Calculated properties

Within r2SCAN, SnCdSe₂ (space group P4/mmm) (uniaxial strain ∥ [001]: +1.2%) is found to have a lattice constant a of 4.129 Å, a cell length c of 5.910 Å, a density ρ of 6.414 g/cm^3, an average nearest-neighbor distance of 2.919 Å, a shortest Se–neighbor distance in the first coordination shell of 2.919 Å and a longest Se–X distance (X = first-shell neighbor) of 2.955 Å.
Within PBE+U, Eu₂CoC₄ (space group Ibam) is found to have a maximum site-projected spin moment of 6.680 μ_B.
A sheet of Al₂SeS (both in-plane lattice constants changed by +3%) was studied in PBEsol, where its conduction band minimum below the vacuum level equals 4.10 eV.
CeOS (space group F4̄3m) was studied in HSE06, where its calculated E_gap equals 2.29 eV.
Within PBEsol, InAlN₂ (space group P3m1) (biaxial ε_∥ = +0.5%, (0001) plane) is found to have a lattice constant a of 3.324 Å, a cell length c of 5.433 Å, a density ρ of 5.425 g/cm^3, an average nearest-neighbor distance of 1.957 Å, a shortest Al–neighbor distance in the first coordination shell of 1.868 Å and a longest Al–X distance (X = first-shell neighbor) of 1.993 Å.
KMoS₂ (space group P1̄) (uniaxial strain ∥ [100]: -2%) was studied in PBEsol, where its strain energy E_s equals 3.597 meV/atom and its longitudinal stress in uniaxial tension (+) or compression (−) equals -2.869 GPa.
Within rev-vdW-DF2, hafnium silicon telluride (space group P4/nmm) (remark: doubtful) is found to have a DOS within ~0.2 eV of E_F of 0.226 states/eV per atom.
Within PBE, CoNiAs₂ (space group P3̄m1) is found to have a DOS within ~0.2 eV of E_F of 0.675 states/eV per atom and a mean magnitude of the group velocity on the Fermi surface of 4.373 10⁵ m/s.
Within RPBE, ZnY₆Ag (space group P6̄m2) is found to have a DOS within ~0.2 eV of E_F of 1.228 states/eV per atom.
Within RPBE, Nb₇Co₆ (space group R3̄m) (biaxial ε_∥ = +3%, (0001) plane) is found to have a DOS within ~0.4 eV of E_F of 1.137 states/eV per atom.
Within PBE, Bi4AsO4Br (space group C2/m) (at 0.5 GPa) is found to have a lattice constant a of 12.89 Å, a unit-cell edge length b of 3.922 Å, a cell length c of 8.104 Å, a density ρ of 8.830 g/cm^3, an average nearest-neighbor distance of 2.443 Å and a shortest Bi–neighbor distance in the first coordination shell of 2.228 Å.
Ti₃Se₂O₄ (space group C2) (biaxial ε_∥ = +1.5%, (001) plane) was studied in PBE0, where its calculated lowest direct bandgap equals 3.045 eV.